DFT results

Crystal & Functional & Remark & Reaction enthalpy at 298 K [kJ/mol] \\
\hline
gas-phase addition Ta((CH3)3CN)(N(CH3)2)3 + H2 → TaH((CH3)3CNH)(N(CH3)2)3 & PW6B95-D3(BJ)//ωB97X-D3(BJ) & not checked against measurements & 19.1 \\
gas-phase reaction cyclo[C(CH(CH3)2)CH2CH2CH(CH3)CH2CH] → cyclo[C(CHCH3)CH2CH2CH(CH3)CH2CH] + CH3 & ωB97M-V//PBE0-D3(BJ) & - & 312.7 \\